Simulation summary

Task: estimate the r2SCAN+U result for monoclinic Sr2HfTiO6 (P2_1/c).
Answer: volume per atom 12.8 Å^3/atom

Q: What does r²SCAN give for VRhPt (Cmmm)?
A: The ΔH_f is -0.53 eV atom⁻¹.

Task: estimate the r²SCAN result for tetragonal NbMo2O6 (P4_2/mnm).
Answer: volume per atom 11.5 Å^3/atom

Task: estimate the r²SCAN result for cubic BaAl3Si3 (Pm-3n).
Answer: crystal density 2.95 g/cm³, signed distance to the hull of all other phases (positive above) 119 meV per atom, cohesive energy of the solid 3.98 eV atom⁻¹ and Fermi-level density of states 0.15 per eV per atom

Q: What does GGA-PBE give for cubic LiZrNiAl (F-43m)?
A: The total magnetic moment per atom is 0.00 μB/atom.

Q: What does r²SCAN give for orthorhombic LuCuB5O10 (Ibam) (remark: the magnetic order is undecided)?
A: The total magnetic moment per atom is 0.06 μB/atom.

Task: estimate the HSE result for vacancy-ordered double perovskite rubidium hexabromopalladate (Fm-3m).
Answer: computed minimum direct energy gap 1.46 eV

Q: What does r²SCAN give for orthorhombic distrontium cerate (Pbam)?
A: The B_0 is 103 GPa.

Q: What does HSEsol give for monoclinic K2CdSiS4 (C2)?
A: The computed VBM–CBM gap is 3.77 eV.

Task: estimate the r²SCAN result for orthorhombic VRh (Cmmm).
Answer: crystal density 9.51 g/cm³, signed distance to the hull of all other phases (positive above) -43 meV per atom, cohesive energy of the solid 5.50 eV atom⁻¹ and Fermi-level density of states 0.46 per eV per atom

Task: estimate the r2SCAN+rVV10 result for LaV2Ru2Be (Cmcm).
Answer: crystal density 7.92 g/cm³, signed distance to the hull of all other phases (positive above) 41 meV per atom, cohesive energy of the solid 5.57 eV atom⁻¹ and Fermi-level density of states 0.35 per eV per atom

Task: estimate the r2SCAN+rVV10 result for CsInBr4 (I41/a).
Answer: crystal density 3.93 g/cm³, signed distance to the hull of all other phases (positive above) 51 meV per atom and cohesive energy of the solid 2.93 eV atom⁻¹